TaMoRh8 (Cmmm); r2SCAN; mean nearest-neighbour (NN) distance of tantalum for a coordination number of 12 2.732 Å